According to HSE06, Ta(Zr)–Ca(Zr) in m-zirconium dioxide (charge 0, spin 1/2, about C1 symmetry, nucleus: O with 3 Zr at 2.06 to 2.23 Å, 2.61 Å from the atom with the most spin) (remark: this charge is never the stable one) has a ¹⁷O A_iso of -15.6 MHz, an anisotropic ¹⁷O hyperfine coupling constant b (A∥ = a + 2b) of -12.3 MHz, an e²qQ/h for ¹⁷O of -1.67 MHz, an asymmetry parameter of the electric-field-gradient (EFG) tensor of 0.72, a site spin magnetisation (Voronoi-cell integration) of 0.071 electrons and an integrated s spin density inside the atomic PAW sphere of 0.002 electrons.